{"compound": "Rb2Ra2S3 (rubidium radium sulfide)", "space_group": "C2/m, No. 12", "method": "HSE06 hybrid DFT", "frequency of the highest optical mode at Γ in the computed cell [cm^-1]": 210.1}
{"compound": "W3ZrTi2N6 (tungsten zirconium titanium nitride)", "space_group": "P4/mmm, No. 123", "method": "r2SCAN meta-GGA", "formation energy [eV per atom]": -0.86}
{"compound": "SnHf2S2Se4", "space_group": "P3m1, No. 156", "system": "+2% axial strain along [11-20] at fixed cross-section", "method": "rev-vdW-DF2", "calculated smallest valence-to-conduction band gap at the same k-point [eV]": 1.241}
{"compound": "MgLu2IrO6 (magnesium lutetium iridium oxide)", "space_group": "R-3, No. 148", "method": "vdW-DF", "magnetic moment per atom [μB/atom]": 0.09}
{"compound": "KRhF6", "space_group": "R-3", "system": "at 10 GPa", "method": "DFT (PBEsol)", "density of states N(E) averaged over approximately EF ± 0.2 eV [states/eV per atom]": 0.680, "spin polarisation of the electronic states near the Fermi level [%]": -99.57, "largest single-site spin moment (m_max) [μB]": 0.989}
{"compound": "ZrV2S2Se4", "space_group": "C2", "method": "r2SCAN+rVV10", "formation energy [eV per atom]": -1.13}
{"compound": "ordered K2Si0.5Ge0.5P2", "space_group": "I222, No. 23", "method": "ωB97X", "calculated Eg [eV]": 6.26}
{"compound": "Sr3Fe2O5", "space_group": "Immm", "system": "at 2 GPa", "method": "vdW-DF-C09", "magnetic moment per atom [μB/atom]": 0.59}
{"compound": "K2NaP (potassium sodium phosphide)", "space_group": "F-43m, No. 216", "method": "DFT (PBEsol)", "incompressibility [GPa]": 20}
{"compound": "Ir2NiCoAl4", "space_group": "Cmmm", "method": "vdW-DF2", "density of states N(E) averaged over approximately EF ± 0.2 eV [states/eV per atom]": 0.467}
{"compound": "RbIF6", "space_group": "R-3m, No. 166", "method": "DFT (PBEsol)", "remark": "doubtful: two programs disagree under PBEsol", "mean atomic volume [Å³/atom]": 18.2}
{"compound": "YCuSnS3 (yttrium copper tin sulfide)", "space_group": "Ama2, No. 40", "method": "r2SCAN meta-GGA", "remark": "doubtful: it includes the strain energy of another functional's geometry", "formation energy [eV per atom]": -1.22}